DFT results

Formula  Case  Functional  Remark  ¹⁷O C_Q [MHz]
amorphous InGaZnO4 quenched at 270 K/ps  O atom (bonded to 1 Ga and 2 Zn; 3.02 Å from the defect) at interstitial H (charge +1; as a hydroxyl; nearest metals Zn at 2.4 Å, Zn at 2.5 Å, Ga at 2.6 Å, In at 2.8 Å and Zn at 2.8 Å)  LAK on r2SCAN geometries  such values missed their lab check; a learned potential made the glass; includes a lasting rearrangement of the glass  5.10